Simulation summary

defect complex of an oxygen vacancy and an added fluorine atom near the a-La2O3/a-SiO2 heterointerface, 2.4 Å into the amorphous La2O3 from interface 1 / HSE06 (remark: one site in one model; a lower structure may be missing; not checked against measurements) / F dissociation energy to interstitial F 5.2 Å into a-La2O3, E_F at the VBM of a-La2O3: 1.09 eV / binding energy relative to interstitial F 5.2 Å into amorphous La2O3, bound positive, midgap Fermi level of amorphous La2O3: 1.09 eV